| crystal | symmetry | case | theory | remark | result |
|---|---|---|---|---|---|
| tetragonal TiPt2O6 | P42/mnm, tetragonal | - | r2SCAN | - | lattice thermal conductivity along a at 300 K by the Boltzmann equation in r2SCAN 24.93 W/(m K); lattice thermal conductivity along b at 300 K by the Boltzmann equation in r2SCAN 24.93 W/(m K); lattice thermal conductivity along c at 300 K by the Boltzmann equation in r2SCAN 32.72 W/(m K); free path beyond which half of the heat is carried at 300 K by the Boltzmann equation in r2SCAN 82.3 nm; mean lattice thermal conductivity with one isotope of each element at 300 K by the Boltzmann equation in r2SCAN 27.83 W/(m K); share of the heat-carrying phonons' scattering that is by four-phonon collisions at 300 K by the Boltzmann equation in r2SCAN 3.6 % |
| Ruddlesden–Popper V2Sr3O7 | - | - | r²SCAN+U | the magnetic order is undecided | largest atomic moment 0.75 μB; magnetisation 0.00 T |
| Ni2TiO4 | Fd-3m | temperature: 300 | Boltzmann equation in r²SCAN+U | without scattering by spins | mean lattice thermal conductivity at 300 K by the Boltzmann equation in r2SCAN+U 24.29 W/(m K); lattice thermal conductivity in its worst direction at 300 K by the Boltzmann equation in r2SCAN+U 24.29 W/(m K); ratio of the best direction's lattice thermal conductivity to the worst's at 300 K by the Boltzmann equation in r2SCAN+U 1.00 |
| CdO2 | Pnnm | - | LDA | - | bulk modulus 138 GPa |
| rhombohedral MnGe5Te6Se | R3m, rhombohedral | double counting: fixed, bands: r2scan, kelvin: 600 | r²SCAN+DMFT at 600 K with a fixed double counting | - | resistivity's change with a tenth of the assumed scattering rate 51 % |
| monoclinic ScYTe2Se2 | C2/c, monoclinic | - | r2SCAN | - | density 5.40 g/cm³; cohesive energy 4.49 eV/atom |
| Pb7Bi4Te11Se2 | P-1 | temperature: 300 | Boltzmann equation in r²SCAN+rVV10 | - | mean lattice thermal conductivity at 300 K by the Boltzmann equation in r2SCAN 0.65 W/(m K); lattice thermal conductivity in its worst direction at 300 K by the Boltzmann equation in r2SCAN 0.58 W/(m K); ratio of the best direction's lattice thermal conductivity to the worst's at 300 K by the Boltzmann equation in r2SCAN 1.25; mean width of the phonons, as a share of their frequency, at 300 K by the Boltzmann equation in r2SCAN 5.24 %; share of the lattice thermal conductivity that is tunnelling between modes at 300 K by the Boltzmann equation in r2SCAN 36.50 % |
| CsGe8H | P2/m | - | HSE06 with independent particles | - | electronic permittivity by independent particles on HSE06's bands 11.64; absorption coefficient at 193 nm on HSE06's bands 157.68 per μm |
| ZrMo2N4 | Cc | temperature: 300 | r2SCAN | - | lattice thermal conductivity along c at 300 K by the Boltzmann equation in r2SCAN 25.16 W/(m K) |
| tetragonal palladium(II) sulfide | P42/mmc, tetragonal | - | r2SCAN | - | bulk modulus 111 GPa |
| VWMo | P3m1 | - | r2SCAN | - | formation energy -0.11 eV/atom |
| tetragonal W2PrSi2C | P4/mmm, tetragonal | (001)-oriented surface | r2SCAN | - | surface energy 1.56 J/m2 |
| hexagonal VLiSe2 | P63/mmc, hexagonal | - | HSE06 | - | calculated least direct gap 1.67 eV |
| cubic Al3Ga2Sr4Ge18 | P23, cubic | - | r2SCAN | - | bulk modulus 58 GPa |
| rhombohedral Bi4Pb3O9 | R3, rhombohedral | (10-10)-oriented surface | r2SCAN | perhaps lowered by a distortion | surface energy 0.22 J/m2 |
| K2ZnSiS4 | C2/c | - | HSE06 | - | calculated least direct gap 4.28 eV; density 2.32 g/cm³; energy above competing phases 9 meV/atom |
| rhombohedral Sn2Cd2GeTe3Se2 | R3m, rhombohedral | gap: own, wavelength: 589, thickness: 500 | r²SCAN with independent particles and r²SCANh's gap, at long wavelengths | - | long-wave refractive index by independent particles 3.98; long-wave birefringence by independent particles 0.385 |
| monoclinic GaVO4H2 | C2/m, monoclinic | - | r²SCAN+rVV10 | - | net magnetic moment 0.00 μB/atom |
| monoclinic Mn2Sb2S5 | C2/m, monoclinic | - | r²SCAN+rVV10 | - | lowest optical vibration 19 cm⁻¹ |
| rhombohedral CuBiTeSe | R3m, rhombohedral | - | HSE06 | - | formation energy -0.27 eV/atom |
| hexagonal Pt5Ba | P6/mmm, hexagonal | - | r2SCAN | - | formation energy -0.57 eV/atom |
| In3W5O15 | P4/mbm | - | r2SCAN | - | bulk modulus 214 GPa |
| MgTi(BO3)2 | R-3 | temperature: 300 | Boltzmann equation in r²SCAN+U | - | mean lattice thermal conductivity at 300 K by the Boltzmann equation in r2SCAN+U 13.63 W/(m K); lattice thermal conductivity in its worst direction at 300 K by the Boltzmann equation in r2SCAN+U 10.21 W/(m K); ratio of the best direction's lattice thermal conductivity to the worst's at 300 K by the Boltzmann equation in r2SCAN+U 1.50; mean width of the phonons, as a share of their frequency, at 300 K by the Boltzmann equation in r2SCAN+U 0.95 %; share of the lattice thermal conductivity that is tunnelling between modes at 300 K by the Boltzmann equation in r2SCAN+U 2.47 % |
| ZnFeS2 | P-4m2 | - | HSE06 | - | calculated band gap 2.67 eV |